Simulation summary

Task: estimate the LDA result for B1 ZnS.
Answer: average DOS within approximately ±0.4 eV of the Fermi level 0.267 states/eV per atom